First-principles data

RhO2 contact to InGaAs2(001) by r2SCAN → interface energy -1.95 J/m²